Calculated properties

At the r²SCAN+rVV10 level, an adatom of Au on free-standing monolayer 2H-WTe2 (remark: not checked against measurements) shows a binding energy of the free neutral atom to the sheet (positive if bound) of 1.31 eV.
According to rev-vdW-DF2, intralayer Cr interstitial in free-standing monolayer 2H-MoSe₂ (remark: the same atoms are lower as another defect; not checked against measurements) has a binding energy of the free neutral atom to the sheet (positive if bound) of 1.03 eV.
At the HSE06 level, an adatom of Al on free-standing monolayer h-BN (remark: not checked against measurements) shows a binding energy of the free neutral atom to the sheet (positive if bound) of 0.10 eV.
According to HSE06, an adatom of Sb on free-standing monolayer InSe (remark: lacks dispersion, which matters here; not checked against measurements) has a binding energy of the free neutral atom to the sheet (positive if bound) of 0.05 eV.
According to HSE06, an adatom of K on free-standing monolayer 1T-SnS2 (remark: depends on the cell's size; not checked against measurements) has a binding energy of the free neutral atom to the sheet (positive if bound) of 2.46 eV.
At the rev-vdW-DF2 level, an adatom of Y on free-standing monolayer 2H-WS2 (remark: the same atoms are lower as another defect; not checked against measurements) shows a binding energy of the free neutral atom to the sheet (positive if bound) of 1.97 eV.
At the HSE06 level, an adatom of Al on free-standing pentagonal monolayer PdSe₂ (remark: depends on the cell's size; not checked against measurements) shows a binding energy of the free neutral atom to the sheet (positive if bound) of 3.33 eV.
According to HSE06, bismuth adatom on free-standing single-layer 1T-ZrSe₂ (remark: not checked against measurements) has a binding energy of the free neutral atom to the sheet (positive if bound) of 0.47 eV.
At the rev-vdW-DF2 level, free-standing 2H-MoS₂ monolayer with an adsorbed Se atom (remark: not checked against measurements) shows a binding energy of the free neutral atom to the sheet (positive if bound) of 1.63 eV.
According to r²SCAN+rVV10, interstitial O inside the layer in free-standing monolayer 2H-MoTe2 (remark: not checked against measurements) has a binding energy of the free neutral atom to the sheet (positive if bound) of 3.52 eV.
According to r²SCAN+rVV10, free-standing 2H-WSe₂ monolayer with an adsorbed Ge atom (remark: not checked against measurements) has a binding energy of the free neutral atom to the sheet (positive if bound) of 1.10 eV.
At the r²SCAN+rVV10 level, an adatom of Ti on free-standing pentagonal monolayer PdS₂ (remark: not checked against measurements) shows a binding energy of the free neutral atom to the sheet (positive if bound) of 6.20 eV.
At the rev-vdW-DF2 level, sulfur adatom on free-standing single-layer 1T-ZrS₂ (remark: not checked against measurements) shows a binding energy of the free neutral atom to the sheet (positive if bound) of 2.55 eV.
At the r²SCAN+rVV10 level, an adatom of Hf on free-standing monolayer 1T-HfSe2 (remark: depends on the cell's size; not checked against measurements) shows a binding energy of the free neutral atom to the sheet (positive if bound) of 4.74 eV.
At the r²SCAN+rVV10 level, aluminum adatom on free-standing single-layer phosphorene (remark: not checked against measurements) shows a binding energy of the free neutral atom to the sheet (positive if bound) of 2.12 eV.
At the r²SCAN+rVV10 level, the H adatom on free-standing monolayer SnSe (puckered) (remark: not checked against measurements) shows a binding energy of the free neutral atom to the sheet (positive if bound) of 1.17 eV.